First-principles data

According to r2SCAN meta-GGA, Fe<sub>2</sub>LaGe (R-3m) has a magnetization M of 1.00 μB per atom.

According to HSE06 hybrid DFT, Fe<sub>3</sub>Co<sub>2</sub> (C2/m) ((001) in-plane biaxial strain of +1.2%) has a magnetization M of 2.53 μB per atom.

At the vdW-DF-C09 level, iron monoaluminide (FeAl) (Cmcm) shows a magnetization M of 0.84 μB per atom.

At the revTPSS level, Hf2MnRu (Fm-3m) (on the lattice of Ta2MnRu) shows a magnetization M of 0.06 μB per atom.

At the DFT-LDA level, Mn<sub>3</sub>LiS<sub>4</sub>F<sub>2</sub> (P-3m1) (-2% strain applied along the [11-20] axis) shows a magnetization M of 1.18 μB per atom.

At the DFT-LDA level, ilmenite-type sodium manganese trichloride ((11-20) in-plane biaxial strain of -1.5%) shows a magnetization M of 1.00 μB per atom.

At the vdW-DF2 level, Ag<sub>8</sub>Re (I4/mmm) shows a magnetization M of 0.29 μB per atom.

According to LAK, Mo<sub>2</sub>CaO<sub>4</sub> (I4<sub>1</sub>/amd) (+3.6% strain applied along the [100] axis) has a magnetization M of 0.00 μB per atom.